DFT-HSE06 predicts that the H-Ti pair (H_i–Ti_Hf) in orthorhombic hafnium oxide (Pca2_1) (charge -3, spin 1, about C1 symmetry, nucleus: O with 3 Hf at 2.04 to 2.32 Å, 1 H at 2.15 Å and 1 Ti at 2.25 Å, 2.25 Å from the atom with the most spin) (remark: the electron may be partly the host's own) has an integrated p spin density inside the atomic PAW sphere of -0.001 electrons.
DFT-HSE06 gives Zn on Al's site next to a vacancy of O in alpha-Al2O3 (R-3c) (charge +2, spin 1/2, about C1 symmetry, nucleus: O with 4 Al at 1.87 to 1.96 Å, 3.77 Å from the atom with the most spin) an integrated p spin density inside the atomic PAW sphere of 0.021 electrons.
DFT-HSE06 predicts that Zr-site Nb (Nb_Zr) in monoclinic zirconia (charge -1, spin 1, about C1 symmetry, nucleus: O with 2 Zr at 2.01 to 2.09 Å and 1 Nb at 2.13 Å, 2.13 Å from the atom with the most spin) has an integrated p spin density inside the atomic PAW sphere of 0.008 electrons.